Simulation summary

We ran r²SCAN+rVV10 on amorphous SiO2–MgO (55 mol% SiO2, 45 mol% MgO) (remark: a learned potential made the glass; this method failed its lab check; its conductivities tend to be low) and found that its harmonic Allen-Feldman heat conductivity at 300 K is 1.04 W/(m·K) and its thermal diffusivity (300 K) is 0.487 mm²/s.
We ran r²SCAN+rVV10 on amorphous Ge26Si18Se37Te19 (remark: a learned potential made the glass; this method failed its lab check; its conductivities tend to be low) and found that its harmonic Allen-Feldman heat conductivity at 300 K is 0.151 W/(m·K) and its thermal diffusivity (300 K) is 0.118 mm²/s.
When amorphous S59Ge21As20 is calculated with r²SCAN+rVV10 (remark: a learned potential made the glass; this method failed its lab check; its conductivities tend to be low), the harmonic Allen-Feldman heat conductivity at 300 K is 0.200 W/(m·K) and the thermal diffusivity (300 K) is 0.147 mm²/s.
When amorphous Si62Ca38 oxynitride with 18% N is calculated with r²SCAN+rVV10 (remark: a learned potential made the glass; this method failed its lab check; its conductivities tend to be low), the harmonic Allen-Feldman heat conductivity at 300 K is 0.903 W/(m·K) and the thermal diffusivity (300 K) is 0.444 mm²/s.
When amorphous HfO2–ZrO2–Y2O3 (66.3 mol% HfO2, 28.4 mol% ZrO2, 5.3 mol% Y2O3) is calculated with r²SCAN+rVV10 (remark: a learned potential made the glass; this method failed its lab check; its conductivities tend to be low), the harmonic Allen-Feldman heat conductivity at 300 K is 0.892 W/(m·K) and the thermal diffusivity (300 K) is 0.353 mm²/s.
We ran r²SCAN+rVV10 on amorphous Se52Sb31As12Te5 (remark: a learned potential made the glass; this method failed its lab check; its conductivities tend to be low) and found that its harmonic Allen-Feldman heat conductivity at 300 K is 0.163 W/(m·K) and its thermal diffusivity (300 K) is 0.125 mm²/s.
When amorphous Ge49Te28Se23 is calculated with r²SCAN+rVV10 (remark: a learned potential made the glass; this method failed its lab check; its conductivities tend to be low), the harmonic Allen-Feldman heat conductivity at 300 K is 0.183 W/(m·K) and the thermal diffusivity (300 K) is 0.131 mm²/s.
When amorphous Hf50Al25La25 oxynitride with 11% N is calculated with r²SCAN+rVV10 (remark: a learned potential made the glass; this method failed its lab check; its conductivities tend to be low), the harmonic Allen-Feldman heat conductivity at 300 K is 0.774 W/(m·K) and the thermal diffusivity (300 K) is 0.329 mm²/s.
We ran r²SCAN+rVV10 on amorphous SnO2–ZnO–WO3 (52 mol% SnO2, 35 mol% ZnO, 13 mol% WO3) (remark: a learned potential made the glass; this method failed its lab check; its conductivities tend to be low) and found that its harmonic Allen-Feldman heat conductivity at 300 K is 0.775 W/(m·K) and its thermal diffusivity (300 K) is 0.307 mm²/s.
When amorphous Te56S31As13 is calculated with r²SCAN+rVV10 (remark: a learned potential made the glass; this method failed its lab check; its conductivities tend to be low), the harmonic Allen-Feldman heat conductivity at 300 K is 0.140 W/(m·K) and the thermal diffusivity (300 K) is 0.113 mm²/s.
When amorphous Al50Ba24Si18La8 oxynitride with 22% N is calculated with r²SCAN+rVV10 (remark: a learned potential made the glass; this method failed its lab check; its conductivities tend to be low), the harmonic Allen-Feldman heat conductivity at 300 K is 0.693 W/(m·K) and the thermal diffusivity (300 K) is 0.358 mm²/s.
When amorphous TiO2-ZrO2 (molar ratio 78:22) is calculated with r²SCAN+rVV10 (remark: a learned potential made the glass; this method failed its lab check; its conductivities tend to be low), the harmonic Allen-Feldman heat conductivity at 300 K is 1.16 W/(m·K) and the thermal diffusivity (300 K) is 0.439 mm²/s.
When amorphous HfO2–ZnO (70 mol% HfO2, 30 mol% ZnO) is calculated with r²SCAN+rVV10 (remark: a learned potential made the glass; this method failed its lab check; its conductivities tend to be low), the harmonic Allen-Feldman heat conductivity at 300 K is 0.838 W/(m·K) and the thermal diffusivity (300 K) is 0.319 mm²/s.
We ran r²SCAN+rVV10 on amorphous Si50Y29La21 oxide (remark: a learned potential made the glass; this method failed its lab check; its conductivities tend to be low) and found that its harmonic Allen-Feldman heat conductivity at 300 K is 0.678 W/(m·K) and its thermal diffusivity (300 K) is 0.325 mm²/s.
We ran r²SCAN+rVV10 on amorphous Al2O3–SiO2–K2O–SrO (25 mol% Al2O3, 50 mol% SiO2, 17.9 mol% K2O, 7.1 mol% SrO) (remark: a learned potential made the glass; the cells have voids; this method failed its lab check; its conductivities tend to be low) and found that its harmonic Allen-Feldman heat conductivity at 300 K is 0.731 W/(m·K) and its thermal diffusivity (300 K) is 0.403 mm²/s.
We ran r²SCAN+rVV10 on amorphous As29Te71 (remark: a learned potential made the glass; this method failed its lab check; its conductivities tend to be low) and found that its harmonic Allen-Feldman heat conductivity at 300 K is 0.132 W/(m·K) and its thermal diffusivity (300 K) is 0.112 mm²/s.